1. trigonal Ca₂PI (P3m1, no. 156): PET-OMat-S+D3(BJ) (machine-learned potential) (remark: without LO-TO splitting) highest-frequency Γ mode without LO–TO splitting 261 cm⁻¹
2. Nb5WCo4 (P4/mmm): PBEsol (remark: without LO-TO splitting) highest-frequency Γ mode without LO–TO splitting 256 cm⁻¹